formula; symmetry; case; method; remark; ΔE_sub [eV]
GaAl3B2P6; C2; Si_P (next to 2 Al and 2 B), 1 in 18; HSE06; doubtful: it includes the strain energy of another functional's geometry; 1.88
Hf3Si2; P4/mbm; Pb_Si, 1 in 12; r2SCAN-L; doubtful: it includes the strain energy of another functional's geometry; 2.77
K3TeH; Pm-3m; Bi_Te, 1 in 8; r2SCAN+D4; -; 2.87
NbMoRu6; P4/mmm; W substituting for Nb, 1 in 4; r²SCAN; -; 0.54
rhombohedral Sb; R-3m; Cu substituting for Sb, 1 in 32; HSE06; doubtful: this method may have relaxed the cell to another structure than the given one; 0.94
MgLa2Pt3Zn4; C222; Hg_Zn (site 1 of 3), 1 in 12; r²SCAN; -; 0.57
3R-niobium diselenide; -; Cl_Se (site 1 of 2), 1 in 32; PET-MAD-S 1.6 (machine-learned potential); doubtful: it includes the strain energy of another functional's geometry; -0.90
InGa3As3Sb; P3m1; Si substituting for Ga (next to 1 As and 3 Sb), 1 in 12; r2SCAN+SOC; doubtful: it includes the strain energy of another functional's geometry; 1.25
HfNb2Cr2N5; R3m; Co_Cr (site 1 of 2), 1 in 8; PET-OMat-S (machine-learned potential); -; 1.61
AgNCO; R-3; Fe_Ag, 1 in 6; PBEsol; doubtful: the cell isn't fully relaxed; 0.64
TaW2SnS8; -; Cl_S (next to 3 W) in a sheet, 1 in 32; GAM; -; 0.22
Sr2Ir3AgGa4; C222; Hg substituting for Ga (site 3 of 3), 1 in 12; r²SCAN; -; 1.14